Crystal, Symmetry, Functional, Result
Na₂₁Ba₁₄CaN₆ (sodium barium calcium nitride), "C2/m, No. 12", r2SCAN meta-GGA, states at the Fermi level 0.45 per eV per atom
CsTlAgCl₄ (cesium thallium silver chloride), "Cmcm, No. 63", r²SCAN+rVV10, field gradient Vzz (Cs) -0.72 ×10²¹ V/m²; field gradient's asymmetry (Cs) 0.00; quadrupole coupling size (Cs) 0.060 MHz; highest NQR line (Cs) 0.013 MHz; field gradient Vzz (Tl) -3.73 ×10²¹ V/m²; field gradient's asymmetry (Tl) 0.19
C₄S₆, "P2₁/c, No. 14", r²SCAN + spin-orbit coupling, r2SCAN gap with the coupling 1.78 eV
Ac₂PtO₄ (actinium platinum oxide), "Cmce, No. 64", r2SCAN meta-GGA, energy of formation -2.75 eV per atom
RhPt2Cu, Cmmm, r2SCAN meta-GGA, elastic constant (C44) 127 GPa; elastic constant (C55) 71.0 GPa; elastic constant (C66) 122 GPa
12R-AlNaCs₂F₆, -, HSE06 hybrid DFT, theoretical least direct gap 9.24 eV; theoretical band gap with spin-orbit coupling 9.20 eV
Zn7Al, P-6m2, r2SCAN meta-GGA, elastic constant (C11) 173 GPa; elastic constant (C12) 63.5 GPa; elastic constant (C13) 63.6 GPa; elastic constant (C33) 68.7 GPa; elastic constant (C44) 20.8 GPa
Zn9Mn3(PO4)8, P-1, r²SCAN+U shifted to the HSE06 gap, refractive index at 589 nm (at 51° from b) 1.64; refractive index at 589 nm (at 37° from c) 1.67; refractive index at 589 nm (at 31° from a) 1.67
Co3OF5, P-1, r²SCAN+U shifted to the HSE06 gap, theoretical onset above band gap 0.26 eV; onset of direct absorption at 10 per μm 2.73 eV; direct absorption at 589 nm 0.00 per μm; efficiency of an ideal solar cell 0.5 μm thick by direct absorption 7.7 %
Ra₃Mg₂Sb₄ (radium magnesium antimonide), "C2/m, No. 12", r²SCAN+rVV10, interband ε2 (3 eV) 13; interband ε2 (5 eV) 8.0
BaV₄F₁₂ (barium vanadium fluoride), "I4/mmm, No. 139", r²SCAN+U, "electrons per atom (filled shells, Ba 5p) 5.9; band centre from the Fermi level (filled shells, Ba 5p) -12.83 eV; electrons per atom (filled shells, V 3d) 3.1; band centre from the Fermi level (filled shells, V 3d) -2.20 eV; electrons per atom (filled shells, F 2p) 5.6; band centre from the Fermi level (filled shells, F 2p) -6.13 eV"
Ca₃LaSi₈ (calcium lanthanum silicide), "P4̄m2, No. 115", r2SCAN meta-GGA, interband ε2 (3 eV) 12; interband ε2 (5 eV) 8.5
Al₂Ir₂FeMnTi₂, "P4̄m2, No. 115", r2SCAN meta-GGA, colour CIELAB (L*) 73; colour CIELAB (a*) 2; colour CIELAB (b*) -1; colour CIELAB (C*) 2
RhRuO₄ (rhodium ruthenium oxide), "Cmmm, No. 65", r2SCAN meta-GGA, mean interband ε2 from 800 to 2500 nm 24
calcium neptunate (CaNpO₄), "C2/m, No. 12", r²SCAN+U, nearest neighbours (Np–O) 1.94 Å; nearest neighbours (Ca–O) 2.38 Å
Y-Ru-Al compound YRu₂Al₁₀, "Cmcm, No. 63", r2SCAN meta-GGA, colour CIELAB (L*) 81; colour CIELAB (a*) 0.00; colour CIELAB (b*) 2; colour CIELAB (C*) 2
Mg5Pd6Zn, Immm, r2SCAN meta-GGA, energy of formation -0.70 eV per atom
AgSrSeF, "P4/nmm, No. 129", r2SCAN meta-GGA, electron density of states mass 0.31 m_e; effective density of conduction states at 300 K 4.4e+18 per cm³; distance to the next conduction band 2.03 eV; hole mass 0.95 m_e; hole density of states mass 3.5 m_e; effective density of valence states at 300 K 1.7e+20 per cm³
TiCoAl2, Cmcm, r2SCAN meta-GGA, mean interband ε2 from 800 to 2500 nm 31
CuZn₂GaTe₄ (copper zinc gallium telluride), "I4̄2m, No. 121", GW (G0W0 from r²SCAN), quasiparticle weight at valence top 0.75; quasiparticle weight at conduction bottom 0.79
La2Pd3Ga4Sn, P-4m2, r2SCAN meta-GGA, plasma frequency 4.07 eV; rms Fermi velocity 4.96 ×10⁵ m/s; resistivity times mean free path 15.8 ×10⁻¹⁶ Ω m²; lowest plasma frequency 2.29 eV; highest plasma frequency 4.72 eV; resistivity times mean free path along best axis 12.0 ×10⁻¹⁶ Ω m²
Ag₂ZrB₂O₆, "C2/m, No. 12", r2SCAN meta-GGA, "electrons per atom (filled shells, Ag 4d) 9.9; band centre from the valence band top (filled shells, Ag 4d) -1.60 eV; electrons per atom (filled shells, Zr 4d) 1.8; band centre from the valence band top (filled shells, Zr 4d) -4.55 eV; electrons per atom (filled shells, B 2p) 1.0; band centre from the valence band top (filled shells, B 2p) -5.14 eV"
NaIn(BF4)2, P-3, r2SCAN meta-GGA, volume 14.9 Å³ per atom
Co-Ni compound Co₁₃Ni₁₆, "I4̄3m, No. 217", r2SCAN meta-GGA, net moment 1.22 μB per atom